First-principles data

MACE-MPA-0 (machine-learned potential) run on CoSnNi6 (P4/mmm) finished: isotropic shear modulus μ (Hill approximation) = 86.35 GPa, Young's modulus (Voigt–Reuss–Hill average) = 224.6 GPa, single-crystal elastic constant C11 = 273.4 GPa, single-crystal elastic constant C12 = 142.6 GPa, single-crystal elastic constant C13 = 151.8 GPa, single-crystal elastic constant C33 = 249.3 GPa
PET-OMAD-S+D3(BJ) (machine-learned potential) run on tetragonal KNbO3, -1% biaxial strain in the (110) plane finished: strain energy per atom = 2.076 meV/atom, ⟨σ_∥⟩ (tension positive) = -2.721 GPa
DFT (r2SCAN) run on Sr2CoPt3Si4 (P-4m2) finished: single-crystal elastic constant C13 = 93.77 GPa, single-crystal elastic constant C33 = 166.8 GPa, single-crystal elastic constant C44 = 68.10 GPa, largest single-site spin moment (m_max) = 1.227 Bohr magnetons, isotropic Poisson ratio (VRH) = 0.308, polycrystalline longitudinal sound velocity = 4.602 km/s
GFN1-xTB (tight binding) run on wurtzite SiC finished: bulk elastic modulus = 203 GPa [measured: SiC (phase not stated): bulk modulus = 221 GPa]